Simulation summary

crystal  symmetry  system  theory  result
Zr2Sn  No. 140  -  PET-MAD-S 1.6 (machine-learned potential)  formation energy -0.50 eV per atom
tetragonal Bi4Ti3O12  -  -  rev-vdW-DF2  hole mass (harmonic mean over directions) 1.563 m_e
RuCo3GeSi3  No. 146  (0001) in-plane biaxial strain of -1%  PBEsol  strain normal to the (0001) plane 0.833 %
CuCl2  P21/c  -  HSE06  net magnetic moment 0.33 μB per atom
La2Bi4O8BrCl  No. 139  -  PBEsol  shear modulus (Hill average) 34.34 GPa; Young's modulus (Hill average) 88.37 GPa; elastic constant C11 187.0 GPa; elastic constant C12 49.06 GPa; elastic constant C13 31.24 GPa
SrCaRuH6  No. 216  -  MGGAC  mean electron effective mass 0.75 electron masses
Zr2PdSi2  No. 71  pressurized to 3 GPa  PBEsol  density of states within about 0.2 eV of the Fermi level 0.614 states/eV per atom
RhPt5  No. 123  (001) in-plane biaxial strain of +3%  r2SCAN  lattice constant a 2.851 Å; lattice constant c 11.32 Å; density 19.45 g/cm³; mean distance to the nearest neighbour 2.750 Å; shortest distance from Pt to its first shell of neighbours 2.718 Å; longest distance from Pt to its first shell of neighbours 2.851 Å